amorphous SiO₂ surface with an OH density of 4.1 nm⁻², reaction [C5H13O2Si]* + Mo(CO)6 → [C5H13O2Si]Mo(CO)5* + CO at a full inhibitor layer of trimethoxy(propyl)silane (bound by Si(nPr)(OMe)3 + H* → SiC5H13O2* + CH4O; 2.8 per nm²), in-plane cell area 1.45 nm² | r2SCAN+rVV10 (remark: one patch of a glass that a learned potential made; the slab has a lower form) | Bader charge of the reacting O atom at the transition state -1.42 e | Bader charge of the reacting Mo atom at the transition state 1.42 e | Bader charge of the reacting C atom at the transition state 1.16 e
amorphous InGaZnO4 (cooled at 3 K/ps), O atom (neighbours Ga at 1.81 Å (which has 4 O), Ga at 1.91 Å (6 O), In at 2.23 Å (6 O); H at 2.10 Å; 2.1 Å from the defect) at interstitial H (charge 0; as H on metal; nearest metals Zn at 1.7 Å, Ga at 2.2 Å, Ga at 2.7 Å, In at 2.9 Å and Zn at 3.2 Å) | r²SCAN (remark: a learned potential made the glass; this form is never the stable one in HSE06) | isotropic ¹⁷O hyperfine coupling -39.3 MHz | principal ¹⁷O hyperfine value (smallest in size) -16.9 MHz | principal ¹⁷O hyperfine value (middle in size) -17.5 MHz | principal ¹⁷O hyperfine value (largest in size) -83.3 MHz